DFT results

Calculations on D019 Ti$_{3}$Al (10$\bar{1}$0)/orthorhombic CuSbS$_{2}$ (001) with r²SCAN+rVV10 (remark: this method failed a lab check: work of separation) yield an interface separation energy of 3.40 J m⁻².
With r²SCAN+rVV10, we obtain for Pm-3m TmAu(110) on P-1 HfZrO4(001) [baddeleyite (001)] (remark: this method failed a lab check: work of separation) an interface separation energy of 2.09 J m⁻².
With HSE06 with spin–orbit coupling, we obtain for the InGaAs (56.25% In)/InGaAs (87.5% In) heterojunction on InP(001) a band offset CBM(In$_{0.875}$Ga$_{0.125}$As) − CBM(In$_{0.5625}$Ga$_{0.4375}$As) of -0.135 eV, a band offset VBM(In$_{0.5625}$Ga$_{0.4375}$As) − VBM(In$_{0.875}$Ga$_{0.125}$As) of -0.096 eV, a calculated band gap E$_{g}$ of In$_{0.5625}$Ga$_{0.4375}$As of 0.601 eV and a calculated band gap E$_{g}$ of In$_{0.875}$Ga$_{0.125}$As of 0.369 eV.
With HSE06 with spin–orbit coupling, we obtain for the Cd$_{0.875}$Mg$_{0.125}$S$_{0.75}$Te$_{0.25}$/InGaAs (75% In) heterojunction on Hg$_{0.3125}$Mg$_{0.6875}$Se(110) (remark: this method failed a lab check: barrier for electrons) a band offset CBM(In$_{0.75}$Ga$_{0.25}$As) − CBM(Cd$_{0.875}$Mg$_{0.125}$S$_{0.75}$Te$_{0.25}$) of -0.405 eV.
Calculations on 3C-SiC (110) with a Nb$_{3}$Ga$_{2}$ overlayer with r²SCAN with HSE06 band edges (remark: this method failed its lab check) yield a Φ$_{Bn}$ of 0.53 eV and a Φ$_{Bp}$ of 1.69 eV.
With r²SCAN+rVV10, we obtain for P63/mcm Ti5Si3(10-10) on I-43d Bi4Ge3O12(110) (remark: this method failed a lab check: work of separation) an interface separation energy of 3.44 J m⁻².
With r²SCAN+rVV10, we obtain for P21/m MoTe2(001) on Fm-3m CaF2(111) (remark: this method failed a lab check: work of separation) an interface separation energy of 0.26 J m⁻².
With r²SCAN+rVV10, we obtain for Os (0001) on top of YF$_{3}$ (010) (remark: this method failed a lab check: a work of adhesion's change between two substrates) a work of interfacial separation per unit area of 0.51 J m⁻², an effective work of adhesion min(W$_{sep}$, 2γ_metal) of 0.51 J m⁻² and a Young contact angle θ$_{Y}$ of 149 °.
Calculations on cubic HoTl (110)/tetragonal Nb$_{5}$Ge$_{3}$ (110) with r²SCAN+rVV10 yield an interface separation energy of 2.83 J m⁻², a minimum distance across the interface d$_{min}$ of 2.97 Å and a work function difference (HoTl minus Nb$_{5}$Ge$_{3}$) of -0.02 eV.
Calculations on the a-Mg$_{0.9}$La$_{0.1}$O$_{0.64}$N$_{0.27}$/4H-SiC interface with r²SCAN (remark: a learned potential made the glass) yield a density ρ of the insulating film of 3.330 g/cm3 and an insulator ε$_{∞}$ of 3.867.
With HSE06 with spin–orbit coupling, we obtain for the AlAsSb (31.25% Sb)/GaAsSb (68.75% Sb) heterojunction on AlAs$_{0.6875}$Sb$_{0.3125}$(001) a band offset CBM(GaAs$_{0.3125}$Sb$_{0.6875}$) − CBM(AlAs$_{0.6875}$Sb$_{0.3125}$) of -0.091 eV, a band offset VBM(AlAs$_{0.6875}$Sb$_{0.3125}$) − VBM(GaAs$_{0.3125}$Sb$_{0.6875}$) of -0.819 eV, a calculated band gap E$_{g}$ of AlAs$_{0.6875}$Sb$_{0.3125}$ of 1.599 eV and a calculated band gap E$_{g}$ of GaAs$_{0.3125}$Sb$_{0.6875}$ of 0.689 eV.
With r²SCAN+rVV10, we obtain for hexagonal InN (11$\bar{2}$0)/zircon-type TaBO$_{4}$ (100) an interface separation energy of 1.12 J m⁻², a minimum distance across the interface d$_{min}$ of 2.09 Å and an interface dipole of -0.88 eV.
With r²SCAN+rVV10, we obtain for Fe2P-type Pd$_{2}$Si (11$\bar{2}$1)/3C-Ag (111) an interface separation energy of 2.39 J m⁻², a minimum distance across the interface d$_{min}$ of 2.49 Å and a work function difference (Pd$_{2}$Si minus Ag) of 0.55 eV.
Calculations on Se in place of Ge or Si at the interface of Si0.75Ge0.25 on Si(110) (1.19×10¹⁴ per cm²) with r²SCAN (remark: the alloy is an ordered stand-in) yield a segregation energy relative to bulk silicon of -0.06 eV, a dopant energy at the interface relative to that in bulk Si$_{0.75}$Ge$_{0.25}$ of 0.02 eV and a partition energy in Si$_{0.75}$Ge$_{0.25}$ relative to Si of -0.08 eV.
Calculations on a MoRu/a-HfSiO$_{4}$ stack with r²SCAN (remark: a learned potential made the glass) yield a work function Φ of the detached electrode of 4.106 eV and an unrelaxed work of separation of 1.464 J m⁻².
With r²SCAN+rVV10, we obtain for a tetragonal CuGaSe$_{2}$ (110)/tetragonal CuInS$_{2}$ (110) junction a band offset VBM(CuGaSe$_{2}$) − VBM(CuInS$_{2}$) of 0.16 eV.
With r²SCAN, we obtain for AlGaN$_{2}$ (000$\bar{1}$) with a CuSe$_{2}$ overlayer an interface energy of 1.54 J m⁻².
Calculations on cubic BaZrO$_{3}$ (100) (distorted by relaxation)/face-centered cubic Pt (100) with r²SCAN+rVV10 (remark: it rests on a soft mode; an idealized interface; this method failed its lab check) yield an inverse areal capacitance of the interface with ions free to relax of 0.9 m²/F and a relaxed-ion interfacial contribution to the equivalent oxide thickness of 0.3 Å.
Calculations on 6H-SiC (000$\bar{1}$) with a CuS$_{2}$ overlayer with r²SCAN yield an interface energy of 0.69 J m⁻².
With r²SCAN+rVV10, we obtain for B1 NdTe (100)/cubic Cu$_{3}$VS$_{4}$ (110) (remark: this method failed a lab check: work of separation) an interface separation energy of 1.05 J m⁻².
Calculations on orthorhombic SrSn (010) on top of cubic K$_{2}$O (111) with r²SCAN+rVV10 with HSE06 band edges (remark: this method failed a lab check: a barrier's change between two metals on one substrate) yield a Φ$_{Bn}$ of 0.30 eV and a Φ$_{Bp}$ of 2.92 eV.
Calculations on Co2Si on Si(111) with r²SCAN with HSE06 band edges yield a Φ$_{Bn}$ of 0.64 eV and a Φ$_{Bp}$ of 0.47 eV.
Calculations on the a-Y$_{0.9}$Ge$_{0.1}$O$_{1.55}$/GaN interface with r²SCAN with hybrid band edges (remark: a learned potential made the glass) yield a ΔE$_{v}$ (barrier for holes) of 1.276 eV.
With HSE06, we obtain for CoSi$_{2}$(001)/Si$_{0.5}$Ge$_{0.5}$(001) interface with interstitial Cl (1.62×10¹⁴ per cm²) (remark: the contact is strongly strained; a lone dopant may differ; an idealized interface; the same calculation in r2SCAN failed its lab check) an E(interstitial in Si$_{0.5}$Ge$_{0.5}$ bulk) − E(main interface site) of 1.20 eV, an energy at an interstitial site in the interface with respect to the main interfacial site of 0.00 eV and an E(interstitial in CoSi$_{2}$ bulk) − E(main interface site) of 1.90 eV.